Simulation summary

PET-OMAD-S (machine-learned potential) run on titanium molybdenum nitride (TiMoN2) (space group P-3m1, No. 164), neutral antisite titanium on the molybdenum sublattice (Ti_Mo), 36-site supercell, all Δμ = 0 relative to the elemental phases finished: defect formation energy = -2.20 eV
PET-MAD-S 1.6 (machine-learned potential) run on CuPt-ordered Ga0.5Al0.5As, neutral fluorine in an interstitial position (F_i), 28-site supercell, all Δμ = 0 relative to the elemental phases finished: defect formation energy = -2.74 eV
PBEsol run on In4PAs2Sb (space group Cmmm, No. 65), neutral phosphorus self-interstitial (P_i), 32-site supercell, all Δμ = 0 relative to the elemental phases finished: defect formation energy = 0.69 eV
LDA run on titanium tin sulfide (TiSnS4) (space group P-3m1, No. 164), neutral tin monovacancy (V_Sn), 24-site supercell, all Δμ = 0 relative to the elemental phases (remark: doubtful: it includes the strain energy of another functional's geometry) finished: defect formation energy = 3.17 eV
PBE run on Pd-Au compound PdAu2 (space group I4/mmm, No. 139), neutral palladium monovacancy (V_Pd), 27-atom host supercell, Au-rich regime finished: defect formation energy = 0.62 eV
PET-OMAD-S+D3(BJ) (machine-learned potential) run on Ga4TeSe3 (space group P3m1), neutral Se vacancy (site 2 of 3), 32-atom cell, from the pure elements finished: defect formation energy = 2.97 eV
PET-MAD-S 1.6+D3(BJ) (machine-learned potential) run on Sc3AlGa2N6 (space group C2/m), neutral Sc vacancy (site 2 of 2), 36-atom cell, from the pure elements finished: defect formation energy = 9.40 eV
PBEsol run on Cu-Al compound CuAl7 (space group C2/m, No. 12), neutral antisite copper on the aluminum sublattice (Cu_Al) (site 2 of 4), 32-atom host supercell, Al-rich regime finished: defect formation energy = 0.05 eV
rev-vdW-DF2 run on niobium molybdenum telluride (NbMoTe4) (space group P-6m2, No. 187), neutral hydrogen in an interstitial position (H_i), 24-site supercell, all Δμ = 0 relative to the elemental phases finished: defect formation energy = -0.89 eV
r²SCAN run on SnGe3Si2N8 (space group R3m), neutral Sn-on-Si antisite (4-fold site), 28-atom cell, from the pure elements (remark: doubtful: it includes the strain energy of another functional's geometry) finished: defect formation energy = 2.30 eV
PET-OMat-S (machine-learned potential) run on Al3As2Sb (space group Imm2, No. 44), neutral antimony monovacancy (V_Sb), 30-site supercell, all Δμ = 0 relative to the elemental phases finished: defect formation energy = 2.84 eV
MACE-MPA-0 (machine-learned potential) run on SiGe (space group Pm), neutral Si vacancy (site 2 of 4), 32-atom cell, Ge-rich finished: defect formation energy = 2.07 eV
PBE run on titanium tin oxide (TiSn3O8) (space group Cmmm, No. 65), neutral tin monovacancy (V_Sn) (site 1 of 2), 24-site supercell, all Δμ = 0 relative to the elemental phases finished: defect formation energy = 10.08 eV
PBEsol run on chalcopyrite MgSiN2 (space group I-42d, No. 122), neutral nitrogen monovacancy (V_N), 32-site supercell, all Δμ = 0 relative to the elemental phases finished: defect formation energy = 5.43 eV
PBEsol run on platinum nickel silicide (PtNi3Si4) (space group Amm2, No. 38), neutral oxygen in an interstitial position (O_i), 32-site supercell, all Δμ = 0 relative to the elemental phases finished: defect formation energy = -0.58 eV
MACE-MPA-0 (machine-learned potential) run on gallium aluminum nitride (GaAl2N3) (space group Immm, No. 71), neutral hydrogen in an interstitial position (H_i), 30-site supercell, all Δμ = 0 relative to the elemental phases finished: defect formation energy = 1.53 eV